{"formula": "V3Ni4Mg7O16", "sg": "P2/m, monoclinic", "xc": "hybrid DFT (HSE06)", "remark": "the magnetic order is undecided", "magnetic moment [μB per atom]": 0.1}
{"formula": "Mo6BaO12(0001) slab", "sg": "R-3, rhombohedral", "xc": "DFT (r2SCAN)", "remark": "may be polar", "surface energy [J/m²]": 2.1}
{"formula": "Au2Ta3N2", "sg": "P63/mmc, hexagonal", "xc": "DFT (r2SCAN)", "volume [Å³ per atom]": 14}
{"formula": "Mg3Zn15Ge2F40", "sg": "P1", "xc": "DFT (r2SCAN)", "formation energy [eV per atom]": -2.7}
{"formula": "Ti5ScN4", "sg": "C2/m, monoclinic", "case": "neutral N vacancy, under nitrogen-rich conditions", "xc": "DFT (r2SCAN)", "formation energy [eV]": 4.3}
{"formula": "BiKTe2", "sg": "Fd-3m, cubic", "xc": "DD-RSH-CAM with spin-orbit coupling", "theoretical excess of the least direct gap over the band gap by DD-RSH-CAM [eV]": 0.26}
{"formula": "Zr21Y6C26", "sg": "Fm-3m, cubic", "xc": "DFT-PBEsol", "remark": "the magnetic order is undecided", "magnetic moment [μB per atom]": 0.0}
{"formula": "Sn3O4", "sg": "P21/c", "xc": "r2SCAN+rVV10", "density [g/cm³]": 6.18, "energy above competing phases [meV/atom]": 25, "cohesive energy [eV/atom]": 4.76}
{"formula": "thortveitite (Sc2Si2O7)", "sg": "C2/m, monoclinic", "xc": "DFT (r2SCAN)", "electron self-trapping energy [eV]": 0.48, "depth of the self-trapped electron's level [eV]": 1.46, "depth of the level of an electron self-trapped on Sc [eV]": 1.46}
{"formula": "Na6SbAsO6", "sg": "Fmm2, orthorhombic", "xc": "DFT (r2SCAN)", "density [g/cm³]": 3.48, "energy above competing phases [meV/atom]": 0, "cohesive energy [eV/atom]": 3.78}
{"formula": "RuTeSe", "sg": "P213, cubic", "xc": "DFT (r2SCAN)", "electronic permittivity by r2SCAN": 16.71}
{"formula": "Nb2NaKTe4", "sg": "P-3m1, trigonal", "xc": "r2SCAN+rVV10", "formation energy [eV per atom]": -0.8}
{"formula": "W3Al2N6", "sg": "P63/mcm, hexagonal", "xc": "DFT (r2SCAN)", "electronic permittivity by r2SCAN": 10.71}
{"formula": "As4S3", "sg": "R3m, rhombohedral", "xc": "r2SCAN+rVV10", "magnetic moment [μB per atom]": 0.0}
{"formula": "Fe4Ni5S4", "sg": "I4/m, tetragonal", "xc": "DFT (r2SCAN)", "largest atomic moment [μB]": 3.02, "magnetisation [T]": 0.00, "size of the spin polarisation at Fermi level [%]": 0.00, "lead of parallel spins over the best other order [meV per magnetic atom]": -29}
{"formula": "layered LiTiO2", "sg": "R-3m", "xc": "DFT (r2SCAN)", "remark": "the magnetic order is undecided", "magnetic moment [μB per atom]": 0.0}
{"formula": "ZnCaCs2Cl6", "sg": "Fm-3m, cubic", "xc": "a fit to the RPA's screening (on r2SCAN's bands)", "inverse range of the screening [Å⁻¹]": 1.29}
{"formula": "CrCa3N3", "sg": "Cmcm, orthorhombic", "xc": "hybrid DFT (HSE06)", "theoretical band gap [eV]": 1.6}
{"formula": "WLaB4", "sg": "Pbam, orthorhombic", "xc": "DFT (r2SCAN)", "formation energy [eV per atom]": -0.5}
{"formula": "Zn3HgO4", "sg": "P21, monoclinic", "xc": "r2SCAN+rVV10", "magnetic moment [μB per atom]": 0.0}
{"formula": "Al5BeMgAg5Te12", "sg": "C2, monoclinic", "xc": "HSEsol", "theoretical band gap [eV]": 2.1}
{"formula": "In2LiRbF6", "sg": "R3m, rhombohedral", "xc": "hybrid DFT (HSE06)", "theoretical band gap [eV]": 4.4}
{"formula": "Sn3Sc2Br12", "sg": "P21/m, monoclinic", "xc": "hybrid DFT (HSE06)", "theoretical band gap [eV]": 3.4}
{"formula": "Zn4Ti3Ge3O16", "sg": "P-1", "case": "(01-1) surface", "xc": "DFT (r2SCAN)", "surface energy [J/m²]": 1.1}